rev-vdW-DF2 gives the band of the torsion of OH bonded to Si (mixed with the wag of NH2 bonded to N and Ru; one mode per cell) at the reacting site after the step O-Ru(EtCp)* + N2H4 → O-Ru(NHNH2)* + EtCpH (earlier: Ru(EtCp)(dmpd) binds at O-H and loses dmpd as Hdmpd; dmpd = 2,4-dimethylpentadienyl) on α-cristobalite SiO2(101) surface with 4.9 single silanol groups per nm² (1.6 nm² cell) (remark: such values missed their lab check in r2SCAN+rVV10; the product may have lower forms) a harmonic wavenumber of 935 cm-1.